Calculated properties

At the r2SCAN level, H in hcp Ru at the symmetric tilt grain boundary with boundary plane (10-11) and rotation axis [1-210] (one solute atom per 0.66 nm²) (remark: only its sign was checked against measurements) shows an effect of solute on work of separation, per solute atom, Rice-Wang (positive = cohesion-enhancing, negative = embrittling), ground-state solute site on either fracture surface of -0.96 eV and a segregation-induced change in ideal work of fracture per unit area, solute at its most stable site on either fracture surface of -0.23 J/m^2.
At the r2SCAN level, N at the Σ13 (431)[-111] symmetric tilt grain boundary in fcc Cu (one solute atom per 0.98 nm²) (remark: only its sign was checked against measurements) shows an effect of solute on work of separation, per solute atom, Rice-Wang (positive = cohesion-enhancing, negative = embrittling), ground-state solute site on either fracture surface of -0.26 eV and a segregation-induced change in ideal work of fracture per unit area, solute at its most stable site on either fracture surface of -0.04 J/m^2.
At the PBEsol level, Cl at the Σ17 (530)[001] symmetrical tilt grain boundary in body-centred cubic Mo (one solute atom per 0.87 nm²) (remark: only its sign in r2SCAN was checked against measurements) shows an effect of solute on work of separation, per solute atom, Rice-Wang (positive = cohesion-enhancing, negative = embrittling), ground-state solute site on either fracture surface of -4.13 eV.